First-principles data

* ZnPbSe$_{2}$ (space group R-3m), biaxially strained by -2.4% in the (0001) plane: revPBE+D3(BJ) volume 22.4 Å³ per atom
* Y2Sc2InN5 (space group I4mm), -1% biaxial strain in the (001) plane: DFT-PBEsol volume 12.7 Å³ per atom